Calculated properties

Q: What does HSE06 ΔSCF on r²SCAN geometries give for an In atom (neighbours O at 2.12, 2.13, 2.15 and 2.18 Å; H at 1.79 Å; nearest metal Zn at 3.09 Å; 1.79 Å from the defect) at an O vacancy holding one H (charge +1; as H on metal; the missing O was bonded to 2 In and 1 Zn; nearest metals Zn at 1.8 Å, In at 2.1 Å, In at 2.6 Å, In at 3.7 Å and Zn at 3.8 Å) in amorphous In-Zn oxide (In:Zn = 2:1) (remark: not checked against measurements; a learned potential made the glass; includes a lasting rearrangement of the glass; without the cell's charged background, about 0.2 eV higher per unit of positive charge)?
A: The In 3d BE shift vs. mean In BE of the defect-free film is 0.23 eV.